Zr diffusion along the Σ7 (21-30)[0001] symmetric tilt grain boundary in hcp Ru | PBEsol (remark: the same calculation in r2SCAN missed its lab check) | diffusion barrier of the Zr_RuV_Ru pair along [0001]: 2.93 eV | diffusion barrier of the Zr_RuV_Ru pair along [4$\bar{5}$10]: 4.11 eV | barrier to zirconium migration by an interstitial or interstitialcy mechanism along [4$\bar{5}$10]: 5.51 eV